According to r2SCAN molecular dynamics, one impact of a neutral 15 eV He atom on pristine tungsten (100) surface (incident along the normal, on a line that passes 1.41 Å from W at the top and 1.74 Å from W at the top, slab at 0 K) (remark: one trajectory, not a mean) has a maximum penetration depth of He below the topmost surface atom (negative if above it) of 0.55 angstrom, a smallest projectile–W internuclear distance during the collision of 1.17 angstrom and a maximum W recoil energy in the slab of 1.10 eV.